CuC10N2H6Br6 in P-1, no. 2 | r²SCAN+rVV10 | site moments (Cu) 0.54 μB | site moments (N) 0.05 μB
Mg6VO8 in Fm-3m, no. 225 | r²SCAN+U | site moments (V) 0.80 μB
CeAcUS6 in P-31c | r²SCAN+rVV10 | site moments (U) 1.17 μB | site moments (S) -0.04 μB
Na4MnIn3Se8 in R-3m, no. 166 | r2SCAN meta-GGA | site moments (Mn) 4.08 μB